First-principles data

- initially bare Si(111), with adatoms and rest atoms (2×2), then modified (added H: 2.6 per nm²), recoil ejection of SiH from the surface, kick along the outward normal to the group SiH as a whole, which has 3 Si-Si bonds to the surface and whose Si lies 2.86 Å below the highest atom, 1.54 nm² cell at 0 K: DFT-r2SCAN (remark: this method missed its lab check on differences between elements' cohesive energies) rigid separation energy of neutral SiH from the surface (no atoms relaxed) 7.00 eV
- initially clean asymmetric-dimer Ge(100)-p(2×2) with F added to a coverage of 15.6 × 10¹⁴ atoms/cm², recoil ejection of F from the surface, momentum imparted along the outward normal to the topmost atom, F, held to the surface by 1 F-Ge bond, 1.28 nm² surface cell at 0 K: PBEsol on r²SCAN geometries (remark: the same calculation in r2SCAN missed its lab check on differences between elements' cohesive energies) rigid dissociation energy for loss of neutral F (no atoms relaxed) 5.28 eV
- initially bare Al(111), then modified (added F: 29.0 per nm²), recoil ejection of F from the surface, kick along the outward normal to the F atom, which has 2 F-Al bonds to the surface and is outermost, 0.83 nm² cell at 0 K: PBEsol on r²SCAN geometries (remark: the same calculation in r2SCAN missed its lab check on differences between elements' cohesive energies) rigid dissociation energy for loss of neutral F (no atoms relaxed) 8.06 eV
- monolayer of MoS2 with S replaced by O at 0.7 per nm², recoil ejection of MoO from the surface, MoO kicked as a unit along the outward surface normal, shared ligands included, bound by 5 Mo-S and 2 O-Mo bonds, Mo 1.63 Å below the topmost atom, 1.40 nm² supercell, T = 0 K: DFT-r2SCAN (remark: not checked against measurements) rigid separation energy of neutral MoO from the surface (no atoms relaxed) 15.27 eV
- pristine (100)-oriented Si0.5Ge0.5 surface with p(2×2)-ordered asymmetric dimers, recoil ejection of Si from the surface, Si kicked along the outward surface normal, bonded to the surface by 2 Si-Si and 1 Si-Ge bonds, 0.94 Å beneath the topmost atom, 1.22 nm² supercell, T = 0 K: DFT-r2SCAN (remark: not checked against measurements) rigid dissociation energy for loss of neutral Si (no atoms relaxed) 6.27 eV
- amorphous HfO2 surface with 6.7 nm⁻² OH, modified by OH→Cl replacement at 5.0 nm⁻², recoil ejection of HfCl from the surface, outward normal recoil direction for the entire HfCl unit, held by 3 Hf-O and 2 Hf-Cl bonds to the surface, Hf 2.36 Å below the uppermost atom, 1.19 nm² slab at 0 K: RPBE on r²SCAN geometries (remark: not checked against measurements; a learned potential made the glass) rigid separation energy of neutral HfCl from the surface (no atoms relaxed) 16.99 eV
- H/Mo(110) at a coverage of 7.2 atoms/nm², recoil ejection of H from the surface, momentum imparted along the outward normal to the topmost atom, H, held to the surface by 3 H-Mo bonds, 0.84 nm² surface cell at 0 K: RPBE on r²SCAN geometries (remark: the same calculation in r2SCAN missed its lab check on differences between elements' cohesive energies) rigid dissociation energy for loss of neutral H (no atoms relaxed) 2.95 eV